crystal & symmetry & system & theory & remark & result & experiment \\
\hline
Ga2BiAs & I-42d & - & r2SCAN & - & shear modulus 35 GPa; Young's modulus 86 GPa & - \\
HfOS & P213 & - & HSE06 & - & complexity factor of the electrons in HSE06 3.3; electron mass in HSE06, in the lightest direction 1.23 mₑ; electron mass in HSE06, in the heaviest direction 1.23 mₑ; least vertical distance from the electrons' band to the next, near its edge, in HSE06 0.04 eV; assured complexity factor of the electrons in HSE06 3.3; assured density-of-states mass of the electrons in HSE06 2.75 mₑ & - \\
Rh$_{2}$Se$_{3}$ (rhodium selenide) & No. 166 & - & r²SCAN+rVV10 & - & energy of formation -0.4 eV per atom & - \\
CsCl-type PdMg & - & - & r2SCAN & - & net moment 0.0 μB per atom & - \\
intermetallic PtAu$_{2}$Sn$_{4}$ & No. 12 & (40-1) surface plane & r²SCAN+rVV10 & - & work function 4.5 eV & - \\
baddeleyite-type TaON & - & - & DD-r²SCANH with spin-orbit coupling & - & calculated band gap 3.2 eV & band gap = 2.5 eV \\
La$_{2}$Bi$_{2}$O$_{7}$ (lanthanum bismuth oxide) & No. 227 & - & r²SCAN, with independent particles & - & film's extinction coefficient k at 248 nm 0.44; film's refractive index n at 248 nm 2.29 & - \\
TaFeB (tantalum iron boride) & No. 189 & - & r2SCAN & - & volume 11 Å³ per atom & - \\
MgHg$_{2}$Se$_{3}$ (magnesium mercury selenide) & No. 44 & - & HISS & - & calculated band gap by HISS 1.31 eV; calculated excess of the least direct gap over the band gap by HISS 0.00 eV & - \\
BaCdSbF & P4/nmm & - & r²SCAN+rVV10 & - & largest acousto-optic figure of merit for longitudinal sound 33.36 10⁻¹⁵ s³/kg; change of the mean refractive index with pressure 1.28 10⁻³ per GPa; largest stress-optic coefficient 28.03 per TPa & - \\
W$_{2}$O$_{3}$I$_{4}$ & No. 12 & - & r²SCAN+rVV10 & the magnetic order is undecided & largest atomic moment 0.07 μB; magnetisation 0.02 T; size of the spin polarisation at Fermi level 65 % & - \\
CuSc$_{5}$Se$_{4}$ (copper scandium selenide) & No. 87 & - & r2SCAN & - & density 4.98 g/cm³; energy above competing phases 28 meV/atom; cohesive energy 4.91 eV/atom; states at Fermi level 0.30 per eV per atom & - \\
PbZrO$_{3}$ (lead zirconium oxide) & No. 38 & - & HSE06 with spin-orbit coupling where it matters, averaged at 300 K & - & mean hole mass in HSE06 0.63 mₑ & - \\
La2IrCu & P21/m & - & r²SCAN, from the optical spectrum & - & plasma energy of the free electrons 3.96 eV & - \\
Ti3Ge2 & P4/mbm & - & r2SCAN & - & bulk modulus 138 GPa & - \\
intermetallic LaPtGa$_{3}$ & No. 119 & - & r2SCAN & - & width of the hyperbolic range of photon energy 0.00 eV; chroma C* 3; lightness L* 78; redness a* -3; yellowness b* 1; least plasma energy over polarisations 4.89 eV & - \\
Nd4B4O11F2 & C2/c & - & r²SCAN+rVV10 & - & density 6.14 g/cm³; energy above competing phases -9 meV/atom & - \\
HfZrCO & R3m & (0001) surface & r2SCAN & - & surface energy 1.3 J/m² & - \\
Co & No. 225 & - & Meep, on r²SCAN & - & contrast of the mask's dense lines 95.6 %; mask's difference in best focus between two pitches 9.4 nm & - \\
Y$_{3}$NiZn$_{3}$Ge$_{2}$ (yttrium nickel zinc germanide) & No. 189 & (20-21) surface plane, spin-unpolarized & r2SCAN & - & surface energy 1.4 J/m² & - \\
intermetallic SrAg$_{2}$Sn$_{2}$ & No. 139 & - & r²SCAN+rVV10 & - & energy of formation -0.4 eV per atom & - \\
LiSO$_{3}$Cl & No. 12 & (11-2) surface plane & r2SCAN & - & surface energy 0.1 J/m² & - \\
SrSmAlO$_{4}$ (strontium samarium aluminum oxide) & No. 107 & - & r2SCAN & 4f moments left out & net moment 0.0 μB per atom & - \\
Lu$_{2}$Ge$_{2}$O$_{7}$ & No. 12 & - & r2SCAN & - & bulk modulus 142 GPa & - \\
zincospiroffite (Zn$_{2}$Te$_{3}$O$_{8}$) & - & - & r²SCAN+rVV10 & - & density 5.69 g/cm³; energy above competing phases -13 meV/atom; cohesive energy 3.92 eV/atom & - \\
HfTi4N4 & I4/m & (310) surface & r2SCAN & - & work function 3.0 eV & - \\
Y$_{5}$AsS$_{4}$ & No. 71 & - & r2SCAN & - & root-mean-square Fermi velocity 7.98 10⁵ m/s; plasma frequency along a 5.54 eV; plasma frequency along b 6.16 eV; plasma frequency along c 5.05 eV & - \\
kanonaite (AlMnSiO$_{5}$) & - & - & r²SCAN+U & - & density 3.43 g/cm³; energy above competing phases -10 meV/atom & - \\
Sc$_{3}$GaO (scandium gallium oxide) & No. 221 & - & r²SCAN+rVV10 & - & density 4.53 g/cm³; energy above competing phases -36 meV/atom; cohesive energy 5.38 eV/atom; states at Fermi level 0.57 per eV per atom & - \\
La2NiO4 & Cmce & - & r²SCAN+U & - & shear modulus 70 GPa; Young's modulus 181 GPa & - \\
CaWN3 & C2/m & - & r2SCAN & - & electrons' distance to the next band at their edge 2.02 eV; holes' least distance to the next band, among the states near their edge 0.84 eV; hole mass in the lightest direction 0.47 mₑ; hole mass in the heaviest direction 5.00 mₑ; distance from the holes' edge to the other spin's 0.00 eV; holes' distance to the next band at their edge 1.02 eV & - \\
ScLaGe$_{2}$O$_{7}$ & No. 14 & - & r2SCAN & - & volume 14 Å³ per atom & - \\